Calculated properties

DD-r2SCAN + one-dimensional multiphonon theory with HSE06 coupling gives a gold dopant on an indium site (AuIn) in bixbyite In2O3 (In site, CN = 6 (O), d_avg = 2.19 Å, M = 1 μB (q = +1), 0 μB (q = 0), metastable at q = +1) (remark: one charge is never the lowest (negative U); the host also self-traps holes; depends on where the coupling is taken; such values missed their lab check badly, and real capture can be far faster) a direct multiphonon capture cross-section at 300 K (hole capture at charge 0) of 3.1e-17 cm².
HSE06 + one-dimensional multiphonon theory gives a tungsten dopant on a gallium site (WGa) in AsGa (total spin moment of 2 μB in the +1 charge state and 1 μB in the 0 charge state) (remark: the spin is unsure; from an extrapolated curve; other routes probably dominate; such values missed their lab check badly, and real capture can be far faster) a direct multiphonon capture cross-section at 300 K (electron capture at charge +1) of 2.4e-23 cm², a direct multiphonon capture cross-section at 150 K (electron capture at charge +1) of 1.2e-24 cm², a direct multiphonon capture cross-section at 450 K (electron capture at charge +1) of 2.1e-22 cm², a direct multiphonon capture coefficient at 300 K (electron capture at charge +1) of 1.2e-15 cm³/s and an activation energy of the capture cross-section near 300 K (electron capture at charge +1) of 0.13 eV.
r2SCAN + one-dimensional multiphonon theory with HSE06 coupling gives W on Hf's site in HfO2 (Pca21) (net spin 0 μB at charge +2 and 1 μB at charge +1) (remark: other routes probably dominate; such values missed their lab check badly, and real capture can be far faster) a direct multiphonon capture cross-section at 300 K (electron capture at charge +2) of 1.9e-21 cm² and a direct multiphonon capture cross-section at 300 K (hole capture at charge +1) of 1.4e-23 cm².
HISS + one-dimensional multiphonon theory with HSE06 coupling gives the complex formed by an aluminum dopant on a silicon site and antisite silicon on the nitrogen sublattice (AlSi–SiN) in beta-N4Si3 (at the N site with 3 Si neighbors (average distance 1.73 Å), spin moment 1 μB in the +1 charge state and 0 μB in the 0 charge state) (remark: one charge is never the lowest (negative U); the pair isn't bound at some charges; such values missed their lab check badly, and real capture can be far faster) a direct multiphonon capture cross-section at 300 K (hole capture at charge 0) of 3.1e-20 cm².
HSE06 + one-dimensional multiphonon theory gives an aluminum dopant on a titanium site (AlTi) in antiferrodistortive O3SrTi (total spin moment of 2 μB in the +1 charge state and 1 μB in the 0 charge state) (remark: one charge is never the lowest (negative U); depends on the cell's size; may include a distortion of the host itself; from an extrapolated curve; such values missed their lab check badly, and real capture can be far faster) a direct multiphonon capture cross-section at 300 K (hole capture at charge 0) of 5.5e-16 cm², a direct multiphonon capture cross-section at 150 K (hole capture at charge 0) of 1.2e-16 cm², a direct multiphonon capture cross-section at 450 K (hole capture at charge 0) of 1.2e-15 cm², a direct multiphonon capture coefficient at 300 K (hole capture at charge 0) of 3.6e-09 cm³/s and an activation energy of the capture cross-section near 300 K (hole capture at charge 0) of 0.06 eV.
r2SCAN + one-dimensional multiphonon theory with HSE06 coupling gives the complex formed by a zinc dopant on a gallium site and a nitrogen vacancy (ZnGa–VN) in GaN (total spin moment of 0 μB in the +2 charge state and 1 μB in the +1 charge state) (remark: one charge is never the lowest (negative U); such values missed their lab check badly, and real capture can be far faster) a direct multiphonon capture cross-section at 300 K (hole capture at charge +1) of 4.5e-19 cm².
DD-r2SCAN + one-dimensional multiphonon theory with HSE06 coupling gives the complex formed by a tin dopant on a gallium site and an indium vacancy (SnGa–VIn) in GaInO4Zn (P2/m) (ordered-cation cell, In site, coordination number 6 (O), d_avg = 2.19 Å, M = 1 μB (q = -1), M = 0 μB (q = -2)) (remark: the same atoms are lower as another defect; such values missed their lab check badly, and real capture can be far faster) a direct multiphonon capture cross-section at 300 K (electron capture at charge -1) of 4.1e-19 cm².
r2SCAN + one-dimensional multiphonon theory with HSE06 coupling gives interstitial fluorine (F_{i}) in fluorite CaF2 (total spin moment of 0 μB in the +1 charge state and 1 μB in the 0 charge state) (remark: the spin is unsure; may be a broken-symmetry spin state; one vibration describes it poorly; the carrier changes its orbital on the way; one charge would lose its carrier to a band; such values missed their lab check badly, and real capture can be far faster) a direct multiphonon capture cross-section at 300 K (hole capture at charge 0) of 2.6e-19 cm².
r2SCAN + one-dimensional multiphonon theory with HSE06 coupling predicts that an antimony dopant on a nitrogen site (SbN) in AlN (total spin moment of 3 μB in the +3 charge state and 2 μB in the +2 charge state) (remark: the spin is unsure; other routes probably dominate; the repulsion is overstated; such values missed their lab check badly, and real capture can be far faster) has a direct multiphonon capture cross-section at 300 K (hole capture at charge +2) of 1.2e-22 cm².
HSE06 + one-dimensional multiphonon theory predicts that the complex formed by a substitutional nitrogen dopant and a substitutional tin dopant (NSi–SnSi) in Si (total spin moment of 1 μB in the 0 charge state and 0 μB in the -1 charge state) (remark: such values missed their lab check badly, and real capture can be far faster) has a direct multiphonon capture cross-section at 300 K (electron capture at charge 0) of 6.3e-14 cm², a direct multiphonon capture cross-section at 150 K (electron capture at charge 0) of 1.2e-13 cm², a direct multiphonon capture cross-section at 450 K (electron capture at charge 0) of 4.3e-14 cm², a direct multiphonon capture coefficient at 300 K (electron capture at charge 0) of 1.3e-06 cm³/s and an activation energy of the capture cross-section near 300 K (electron capture at charge 0) of -0.02 eV.
DD-r2SCAN + one-dimensional multiphonon theory with HSE06 coupling predicts that an aluminum dopant on a zirconium site (AlZr) in HfO4Zr (Pc) (total spin moment of 2 μB in the +1 charge state and 1 μB in the 0 charge state) (remark: the same atoms are lower as another defect; the host also self-traps holes; from an extrapolated curve; near or past the s-wave limit, so it only shows fast capture; such values missed their lab check badly, and real capture can be far faster) has a direct multiphonon capture cross-section at 300 K (hole capture at charge 0) of 2.3e-14 cm².
HSE06 + one-dimensional multiphonon theory gives a silicon dopant on an yttrium site (SiY) in cubic O3Y2 (Ia-3) (at the Y site with 6 O neighbors (average distance 2.28 Å), spin moment 1 μB in the +2 charge state and 0 μB in the +1 charge state) (remark: the carrier changes its orbital on the way; the host also self-traps holes; from an extrapolated curve; such values missed their lab check badly, and real capture can be far faster) a direct multiphonon capture cross-section at 300 K (hole capture at charge +1) of 7.4e-20 cm², a direct multiphonon capture cross-section at 150 K (hole capture at charge +1) of 3.9e-21 cm², a direct multiphonon capture cross-section at 450 K (hole capture at charge +1) of 3e-19 cm², a direct multiphonon capture coefficient at 300 K (hole capture at charge +1) of 5.1e-13 cm³/s and an activation energy of the capture cross-section near 300 K (hole capture at charge +1) of 0.10 eV.
DD-r2SCAN + one-dimensional multiphonon theory with HSE06 coupling predicts that a manganese dopant on a magnesium site (MnMg) in MgO (total spin moment of 4 μB in the +1 charge state and 5 μB in the 0 charge state) (remark: from an extrapolated curve; other routes probably dominate; such values missed their lab check badly, and real capture can be far faster) has a direct multiphonon capture cross-section at 300 K (hole capture at charge 0) of 1.8e-23 cm².
HISS + one-dimensional multiphonon theory with HSE06 coupling predicts that interstitial oxygen (O_{i}) in hexagonal La2O3 (P-3m1) (total spin moment of 1 μB in the -1 charge state and 0 μB in the -2 charge state) (remark: one charge is never the lowest (negative U); the carrier changes its orbital on the way; the host also self-traps holes; from an extrapolated curve; depends on where the coupling is taken; such values missed their lab check badly, and real capture can be far faster) has a direct multiphonon capture cross-section at 300 K (hole capture at charge -2) of 1.1e-15 cm².
HSE06 + one-dimensional multiphonon theory gives a nitrogen interstitial defect (N_{i}) in monoclinic O2Zr (total magnetic moment 0 μB for q = +1 and 1 μB for q = 0, metastable configuration at q = +1) (remark: a lower electronic state was found; one charge is never the lowest (negative U); the carrier changes its orbital on the way; one vibration describes it poorly; the host also self-traps holes; such values missed their lab check badly, and real capture can be far faster) a direct multiphonon capture cross-section at 300 K (hole capture at charge 0) of 3.7e-18 cm², a direct multiphonon capture cross-section at 150 K (hole capture at charge 0) of 3.1e-18 cm², a direct multiphonon capture cross-section at 450 K (hole capture at charge 0) of 4.9e-18 cm², a direct multiphonon capture coefficient at 300 K (hole capture at charge 0) of 2.4e-11 cm³/s and an activation energy of the capture cross-section near 300 K (hole capture at charge 0) of 0.01 eV.
HISS + one-dimensional multiphonon theory with HSE06 coupling predicts that the complex formed by antisite carbon on the silicon sublattice and a fluorine dopant on a carbon site (CSi–FC) in 4H-CSi (hk configuration, Si(h) and C(k) sites, total magnetic moment 1 μ_B for q = 0 and 0 μ_B for q = -1) (remark: such values missed their lab check badly, and real capture can be far faster) has a direct multiphonon capture cross-section at 300 K (electron capture at charge 0) of 1.7e-14 cm².